Calculated properties

PET-OMAD-S (machine-learned potential) gives In4P2BiSb (P-4m2) a frequency of the lowest Γ-point optical mode (negative values denote imaginary frequencies) of 29.66 cm^-1.

DFT-PBEsol predicts that MnCd2Te3 (P6_3mc, hexagonal) (remark: not the ground state) has a frequency of the lowest Γ-point optical mode (negative values denote imaginary frequencies) of 17.59 cm^-1.

DFT-HSE06 predicts that Hf2InB2 (Cmmm) has a frequency of the lowest Γ-point optical mode (negative values denote imaginary frequencies) of 101.0 cm^-1.

DFT-PBEsol gives Cd2HfO4 (C2/m) a frequency of the lowest Γ-point optical mode (negative values denote imaginary frequencies) of 52.65 cm^-1, a mean clamped-ion dielectric constant of 5.146 and a mean long-wavelength refractive index of 2.268.

DFT-PBEsol predicts that ordered In0.25Al0.75Sb (I-42m, tetragonal) has a frequency of the lowest Γ-point optical mode (negative values denote imaginary frequencies) of 52.17 cm^-1.

DFT (LDA) predicts that ordered ZnSe0.5Te0.5 (P4/mmm, tetragonal) has a frequency of the lowest Γ-point optical mode (negative values denote imaginary frequencies) of -61.20 cm^-1.

DFT-r2SCAN predicts that ordered Ta0.2Nb0.8 (R-3m, rhombohedral) (on the lattice of TaMo4) has a frequency of the lowest Γ-point optical mode (negative values denote imaginary frequencies) of 135.3 cm^-1.

optB88-vdW predicts that Rh2SrB2N (I4/mmm, tetragonal) has a frequency of the lowest Γ-point optical mode (negative values denote imaginary frequencies) of 124.7 cm^-1.

SevenNet-l3i5 (machine-learned potential) gives Bi2CoO6 (P-31m, trigonal) (+0.8% uniaxial strain along [0001]) a frequency of the lowest Γ-point optical mode (negative values denote imaginary frequencies) of 39.43 cm^-1.

rigid-ion Morse (force field) predicts that ordered Mg0.8Zn0.2O (I4/mmm, tetragonal) has a frequency of the lowest Γ-point optical mode (negative values denote imaginary frequencies) of 127.5 cm^-1.

DFT-HSE06 predicts that Ba2CdTe2F2 (P-4m2) (on the lattice of Ba2ZnTe2F2) has a frequency of the lowest Γ-point optical mode (negative values denote imaginary frequencies) of 51.70 cm^-1.

DFT-PBEsol predicts that Li2HgPbO4 (I-42m) has a frequency of the lowest Γ-point optical mode (negative values denote imaginary frequencies) of 50.56 cm^-1.

r2SCAN+D3(BJ) predicts that ordered ScSi0.5Ge0.5Se3 (R3, rhombohedral) (-4.5% biaxial strain in the (0001) plane, other dimensions held) has a frequency of the lowest Γ-point optical mode (negative values denote imaginary frequencies) of 92.10 cm^-1.

DFT-r2SCAN predicts that MgCd2S3 (P3m1) (-3% biaxial strain in the (0001) plane, other dimensions held) has a frequency of the lowest Γ-point optical mode (negative values denote imaginary frequencies) of 24.20 cm^-1, a mean clamped-ion dielectric constant of 4.815, a mean long-wavelength refractive index of 2.194 and an extraordinary minus ordinary refractive index of 0.023.

Tersoff (force field) gives ordered Si0.25Ge0.75 (R3m, rhombohedral) (+3% biaxial strain in the (0001) plane, other dimensions held) a frequency of the lowest Γ-point optical mode (negative values denote imaginary frequencies) of 76.51 cm^-1.

DFT-r2SCAN predicts that Al2Fe3Ge (P-3m1, trigonal) (on the lattice of Fe3Al2Si) has a frequency of the lowest Γ-point optical mode (negative values denote imaginary frequencies) of 155.9 cm^-1.

rVV10 predicts that niobium tetrafluoride (NbF4) (I4/mmm, tetragonal) (+1% uniaxial strain along [100]) has a frequency of the lowest Γ-point optical mode (negative values denote imaginary frequencies) of 84.55 cm^-1.

PET-OMAD-S (machine-learned potential) predicts that LaIrZn (P-6m2) has a frequency of the lowest Γ-point optical mode (negative values denote imaginary frequencies) of 66.30 cm^-1.

BLYP+D3(BJ) predicts that potassium azide (KN3) (R-3m, rhombohedral) has a frequency of the lowest Γ-point optical mode (negative values denote imaginary frequencies) of 140.7 cm^-1.

DFT-HSE06 predicts that CsCl-type H4NF (+1.5% shear strain between [110] and [001]) has a frequency of the lowest Γ-point optical mode (negative values denote imaginary frequencies) of 205.9 cm^-1.

HISS predicts that hexagonal Mn3Ge (P6_3/mmc, hexagonal) (remark: doubtful) has a frequency of the lowest Γ-point optical mode (negative values denote imaginary frequencies) of 84.14 cm^-1.

MACE-MPA-0 (machine-learned potential) gives AlAgSO5 (C2/c, monoclinic) a frequency of the lowest Γ-point optical mode (negative values denote imaginary frequencies) of -115.5 cm^-1.

DFT-r2SCAN gives SnSrO2 (Pmmn, orthorhombic) a frequency of the lowest Γ-point optical mode (negative values denote imaginary frequencies) of 44.98 cm^-1, a mean clamped-ion dielectric constant of 5.007 and a mean long-wavelength refractive index of 2.238.

r2SCAN+D3(BJ) gives SICl (P1) a frequency of the lowest Γ-point optical mode (negative values denote imaginary frequencies) of 29.79 cm^-1.

DFT-r2SCAN predicts that SnAlCuSe4 (I-4, tetragonal) has a frequency of the lowest Γ-point optical mode (negative values denote imaginary frequencies) of 67.02 cm^-1.

GFN1-xTB (tight binding) gives zirconium trisulfide (ZrS3) (P2_1/m, monoclinic) (+3% uniaxial strain along [010], other dimensions held) (remark: doubtful: it relaxed to a cell whose proportions differ from the given one's by over 8%) a frequency of the lowest Γ-point optical mode (negative values denote imaginary frequencies) of 76.16 cm^-1.

r2SCAN+D3(BJ) gives ZrSn2S2Se4 (P3m1) (+2.4% uniaxial strain along [0001]) a frequency of the lowest Γ-point optical mode (negative values denote imaginary frequencies) of 17.00 cm^-1.

DFT-r2SCAN predicts that ordered FrCs0.5K1.5I3 (C2/m, monoclinic) has a frequency of the lowest Γ-point optical mode (negative values denote imaginary frequencies) of 29.28 cm^-1, a mean clamped-ion dielectric constant of 2.723 and a mean long-wavelength refractive index of 1.650.

PET-OMAD-S (machine-learned potential) gives ordered SnS0.5Te0.5 (R-3m, rhombohedral) a frequency of the lowest Γ-point optical mode (negative values denote imaginary frequencies) of 15.64 cm^-1.

PET-OMat-S+D3(BJ) (machine-learned potential) predicts that trigonal selenium (P3_121, trigonal) (remark: doubtful: it relaxed to a cell whose proportions differ from the given one's by over 8%) has a frequency of the lowest Γ-point optical mode (negative values denote imaginary frequencies) of 114.2 cm^-1.

WC predicts that Ca2Ba2As2O (I4/mmm, tetragonal) has a frequency of the lowest Γ-point optical mode (negative values denote imaginary frequencies) of 69.37 cm^-1.

PBEsol+D3(BJ) gives copper aluminum disulfide (CuAlS2) (P6_3/mmc, hexagonal) a frequency of the lowest Γ-point optical mode (negative values denote imaginary frequencies) of 11.28 cm^-1, a mean clamped-ion dielectric constant of 7.308 and a mean long-wavelength refractive index of 2.703. Measurements on CuAlS2 (chalcopyrite, I-42d) find a refractive index of 2.4.